α-cristobalite SiO2(101) with 4.9 single silanols per nm², reaction O-GaMe2* + glycol → O-GaMe(OCH2CH2OH)* + CH4 (co-reactant's ligand exchange; following O-H* + GaMe3 → O-GaMe2* + CH4; the grafted Ga is bonded to one O and one OH of the surface), 1.63 nm² cell; transition-state theory on r2SCAN+rVV10 (remark: this method missed its lab check on barriers); log10(kf/s⁻¹) at 100 °C starting from the adsorbed pre-reaction complex -2.5; log10(kf/s⁻¹) at 200 °C starting from the adsorbed pre-reaction complex 0.5; log10(kf/s⁻¹) at 300 °C starting from the adsorbed pre-reaction complex 2.6; log10(kf/s⁻¹) at 400 °C starting from the adsorbed pre-reaction complex 4.0